Q: What does DFT (PBE) give for Ge2SiN4 (P21/m) (+2% uniaxial strain along [001])?
A: The longest Ge–neighbour distance in the first coordination sphere is 1.882 Å and the average transverse strain is -0.551 %.

Q: What does DFT (PBEsol) give for ordered NiGe0.5Si0.5 (Pmc21) (+2.4% biaxial strain in the (001) plane)?
A: The longest Ge–neighbour distance in the first coordination sphere is 2.435 Å and the strain perpendicular to the (001) plane is -1.999 %.